DFT results

cubic Rh (rhodium metal) (space group Fm3̄m), solute element Mo at the (111)-oriented free surface, unreconstructed, with the B step (close-packed, with a triangular microfacet), on the vicinal (332) surface with terraces 12.3 Å wide, one Mo per 8.0 Å of step, with Mo as an adatom on the terrace, in an fcc hollow / DFT (PBEsol) (remark: not checked against measurements; on a coarse k-mesh) / energy above its best site as an adatom on the terrace: 0.19 eV